DFT results

Formula, System, Functional, Density of states within about 0.2 eV of the Fermi level [states/eV per atom]
Mg2Ir3Sb, "(10-10) film, about 8 Å thick (on the ordered crystal's own axes), with Zn for the outermost Mg", BEEF-vdW, 0.628